Computed values

Calculations on an O atom (bonded to 1 In and 2 Ga; to 2 In and 2 Ga without the defect; 2.25 Å from the defect) at an O vacancy holding one H (charge +1; as H on metal; the missing O was bonded to 1 In and 2 Ga; nearest metals Ga at 1.9 Å, Ga at 2.1 Å, In at 2.3 Å, Zn at 2.8 Å and Zn at 3.1 Å) in amorphous InGaZnO₄ (a-InGaZnO₄) with r2SCAN meta-GGA (remark: not checked against measurements; a learned potential made the glass; includes a lasting rearrangement of the glass; without the cell's charged background, about 0.2 eV higher per unit of positive charge; with the core hole its sign may differ) yield an initial-state contribution to the O 1s binding energy shift from the average over O atoms in the defect-free film of 0.55 eV and an O 1s BE shift (initial state only, same atom, defective minus pristine) of 0.56 eV.